{"compound": "rhombohedral Y2Ti2Co15(01-12) slab", "space_group": "R-3m, rhombohedral", "method": "DFT (r2SCAN)", "E_surf [J m-2]": 2.12}
{"compound": "orthorhombic Hf2ZnC(041) slab", "space_group": "Cmcm, orthorhombic", "method": "DFT (r2SCAN)", "E_surf [J m-2]": 2.09}
{"compound": "orthorhombic KCuHfS3(001) slab", "space_group": "Cmcm, orthorhombic", "method": "DFT (r2SCAN)", "E_surf [J m-2]": 0.53}
{"compound": "monoclinic AgGa(SeO4)2(20-1) slab", "space_group": "C2/m, monoclinic", "method": "DFT (r2SCAN)", "E_surf [J m-2]": 0.47}
{"compound": "rhombohedral Li3Sc5O8(01-15) slab", "space_group": "R-3m, rhombohedral", "method": "DFT (r2SCAN)", "E_surf [J m-2]": 1.20}
{"compound": "trigonal Ca2SiO4(10-10) slab", "space_group": "P-3m1, trigonal", "method": "DFT (r2SCAN)", "E_surf [J m-2]": 1.13}
{"compound": "triclinic Cu3Nb2O8(01-1) slab", "space_group": "P-1, triclinic", "method": "DFT (r2SCAN)", "E_surf [J m-2]": 0.77}
{"compound": "hexagonal SrPdAu4(10-10) slab", "space_group": "P-6m2, hexagonal", "method": "DFT (r2SCAN)", "E_surf [J m-2]": 0.98}
{"compound": "hexagonal YPd2In(10-13) slab", "space_group": "P63/mmc, hexagonal", "method": "DFT (r2SCAN)", "E_surf [J m-2]": 1.20}
{"compound": "hexagonal Hf2SnP(20-21) slab", "space_group": "P63/mmc, hexagonal", "method": "DFT (r2SCAN)", "E_surf [J m-2]": 1.27}
{"compound": "hexagonal LuAuO2(10-10) slab", "space_group": "P63/mmc, hexagonal", "method": "DFT (r2SCAN)", "E_surf [J m-2]": 0.87}
{"compound": "rhombohedral ScAlO3(2-1-13) slab", "space_group": "R-3, rhombohedral", "method": "DFT (r2SCAN)", "E_surf [J m-2]": 1.54}
{"compound": "orthorhombic K4ZnBi2(001) slab", "space_group": "C2221, orthorhombic", "method": "r²SCAN+rVV10", "remark": "may be polar", "E_surf [J m-2]": 0.37}
{"compound": "triclinic Cu4Au3Al2(001) slab", "space_group": "P-1, triclinic", "method": "DFT (r2SCAN)", "E_surf [J m-2]": 0.98}
{"compound": "trigonal Hg3AsF6(2-1-11) slab", "space_group": "P-31m, trigonal", "method": "r²SCAN+rVV10", "E_surf [J m-2]": 0.38}
{"compound": "Nb13In3", "space_group": "Amm2", "system": "(001) surface", "method": "DFT (r2SCAN)", "E_surf [J m-2]": 1.81}
{"compound": "monoclinic YMoN3(010) slab", "space_group": "C2/c, monoclinic", "method": "r²SCAN+rVV10", "E_surf [J m-2]": 1.30}
{"compound": "wurtzite InP(10-13) slab", "experiment": "InP (F-43m): surface energy 0.86 J/m² (single crystal, (110) face, indentation bend fracture)", "method": "r²SCAN+rVV10", "E_surf [J m-2]": 0.93}
{"compound": "tetragonal Fe2Ir(110) slab", "space_group": "I4/mmm, tetragonal", "method": "DFT (r2SCAN)", "E_surf [J m-2]": 2.57}
{"compound": "ReBe2", "space_group": "P63/mmc", "system": "(10-10) surface", "method": "DFT (r2SCAN)", "E_surf [J m-2]": 3.17}
{"compound": "monoclinic Ni(BF4)F(100) slab", "space_group": "C2/c, monoclinic", "method": "DFT (r2SCAN)", "E_surf [J m-2]": 0.35}
{"compound": "trigonal LuCuS2(11-20) slab", "space_group": "P3m1, trigonal", "method": "DFT (r2SCAN)", "E_surf [J m-2]": 0.81}
{"compound": "La3MgO", "space_group": "Pm-3m", "system": "(100) surface", "method": "r²SCAN+rVV10", "E_surf [J m-2]": 0.99}
{"compound": "Ca2W3O8", "space_group": "Cm", "system": "(110) surface", "method": "r²SCAN+U", "E_surf [J m-2]": 1.20}
{"compound": "tetragonal CuIn5Te8(210) slab", "space_group": "P-4, tetragonal", "method": "r²SCAN+rVV10", "E_surf [J m-2]": 0.58}
{"compound": "orthorhombic Nb3Mo3AlSn(210) slab", "space_group": "Pmm2, orthorhombic", "method": "r²SCAN+rVV10", "E_surf [J m-2]": 2.72}
{"compound": "tetragonal LaMn2Si2(001) slab", "space_group": "I4/mmm, tetragonal", "method": "DFT (r2SCAN)", "E_surf [J m-2]": 1.47}
{"compound": "rhombohedral Sc4Zn3Ga(12-38) slab", "space_group": "R-3m, rhombohedral", "method": "DFT (r2SCAN)", "E_surf [J m-2]": 1.54}
{"compound": "trigonal ZrAl4C4(0001) slab", "space_group": "P-3m1, trigonal", "method": "DFT (r2SCAN)", "E_surf [J m-2]": 1.20}
{"compound": "tetragonal DyCu4Zn2(211) slab", "space_group": "I4/mmm, tetragonal", "method": "DFT (r2SCAN)", "E_surf [J m-2]": 1.47}
{"compound": "orthorhombic Zr12Tl3Sn(010) slab", "space_group": "Pmmm, orthorhombic", "method": "DFT (r2SCAN)", "E_surf [J m-2]": 1.63}
{"compound": "tetragonal Nb2Co(310) slab", "space_group": "I4/mcm, tetragonal", "system": "spin-unpolarized", "method": "DFT (r2SCAN)", "E_surf [J m-2]": 2.76}